cadmium antimonide (CdSb) in Pbca, (001) surface, 4.3 Å film
functional: HSE06
electron affinity: 3.4 eV

(100)-oriented cristobalite-type boron arsenate surface, 6.9 Å film
functional: r²SCAN
electron affinity: 3.4 eV

RuSe2 in Pa-3, (001) surface, 8.9 Å film
functional: r²SCAN
electron affinity: 4.3 eV

yttrium cobaltite (YCoO3) in R-3c, (11-20) surface, 10.6 Å film
functional: LDA
electron affinity: 5.3 eV

(010)-oriented Bi3SbSe2Te4 surface in Cm, 8.6 Å film
functional: LDA
electron affinity: 4.3 eV

sodium metathioborate (NaBS2) in P21/c, (110) surface, 8.5 Å film
functional: PBEsol
electron affinity: 3.1 eV

(110)-oriented zinc-blende aluminum phosphide surface, 15.6 Å film
functional: PBEsol
electron affinity: 4.5 eV

zinc-blende InSb in F-43m, (110) surface, 9.2 Å film
functional: PBEsol
electron affinity: 3.9 eV
experiment: electron affinity = 4.59 eV (single crystal, (110) face, photoelectric threshold minus gap)

(100)-oriented In3PAsSb surface in Imm2, 8.9 Å film
functional: PBE
electron affinity: 4.1 eV

(010)-oriented GeSi4C surface in Cm, 7.2 Å film
functional: PBE
electron affinity: 4.8 eV

ZnIn2S4, neutral S vacancy (next to 3 In and 1 Zn) in a sheet, 28-atom cell
functional: PBE+D3
remark: doubtful
electron affinity: 5.2 eV

(11-20)-oriented YSc2AlN4 surface in R3m, 4.8 Å film
functional: LDA
electron affinity: 2.7 eV